Task: estimate the r²SCAN+rVV10 result for the (10-110) Pt1 Se1 surface (R-3m, No. 166) (top layer half a plane of Se, then Pt).
Answer: Se surface-atom displacement along the outward normal, referenced to the slab center 0.01 angstrom

Task: estimate the DFT (r2SCAN) result for the (110) surface of NaS2 (I-42d) (ending in S over 2 S).
Answer: S surface-atom displacement along the outward normal, referenced to the slab center 0.03 angstrom

Task: estimate the DFT (r2SCAN) result for the (101) Hg1 Pd5 Se1 surface (P4/mmm, No. 123) (top layer half a plane of Pd, then Pd and Pd).
Answer: Pd surface-atom displacement along the outward normal, referenced to the slab center -0.32 angstrom

Task: estimate the r²SCAN+U result for the (001) surface of RbNa7Co2O6 (C2/m) (ending in half a plane of Rb over NaO).
Answer: Rb surface-atom displacement along the outward normal, referenced to the slab center -0.22 angstrom

Q: What does DFT (r2SCAN) give for the (112) Al4 Au3 Ga1 Sr2 surface (P-4m2, No. 115) (top layer AuAl, then Sr2AuGaAl2)?
A: The Al surface-atom displacement along the outward normal, referenced to the slab center is -0.24 angstrom and the Au surface-atom displacement along the outward normal, referenced to the slab center is -0.34 angstrom.

Q: What does DFT (r2SCAN) give for the (100) surface of Sc8CoNi2 (C2/m) (ending in half a plane of Co over Sc)?
A: The Co surface-atom displacement along the outward normal, referenced to the slab center is -1.31 angstrom.

Task: estimate the DFT (r2SCAN) result for the (011) C1 Ga1 Zr3 surface (Cmcm, No. 63) (top layer Zr, then Zr and Zr).
Answer: Zr surface-atom displacement along the outward normal, referenced to the slab center -0.20 angstrom

Task: estimate the DFT (r2SCAN) result for the (001) Ag1 Bi1 La2 S5 surface (Pnma, No. 62) (top layer Ag, then S).
Answer: Ag surface-atom displacement along the outward normal, referenced to the slab center -0.41 angstrom